DFT results

Crystal, System, Theory, Remark, Result
"hydroxylated monoclinic HfO2(-111), with 2.3 terminal OH and 2.3 bridging OH per nm²", "Br atom (in Br2HHfO; bonded to Hf) of the adsorbed product of the step O-HfBr3* + H2O → O-HfBr2(OH)* + HBr (earlier: HfBr4 binds at O-H and loses Br as HBr), coverage 0.76 per nm²", HSE06 ΔSCF on r²SCAN+rVV10 geometries, not checked against measurements; the product may have lower forms, ΔBE(Br 3d5/2) vs. Br bonded to Hf in HfBr₄(g) -2.11 eV
"(2×2)-O/Ru(0001) (0.25 ML, hcp hollow)", "Br atom (bonded to Ti, and to 2 Ru of the surface; Br-Ti 2.61 Å, Br-surface Ru 2.60 to 2.75 Å) of intact adsorbed TiBr4, coverage 0.99 × 10¹⁴ cm⁻²", r²SCAN ΔSCF on r²SCAN+rVV10 geometries, "not checked against measurements; partly dissociated, with a bond stretched by over 18%; at best metastable, as a reacted form is lower; a bond of the surface opens", "ΔBE(Br 3d5/2) vs. Br bonded to Ti in TiBr₄(g) (adsorbate-free surface work function Φ added) -1.43 eV; Br 3d5/2 BE shift, initial-state part (adsorbate-free surface WF added, reference: Br bonded to Ti in gas-phase TiBr₄) 1.03 eV; Br 3d5/2 BE shift due to final-state effects, referenced to Br bound to Ti in TiBr₄ vapor (WF of the adsorbate-free surface added to the BE) -2.46 eV"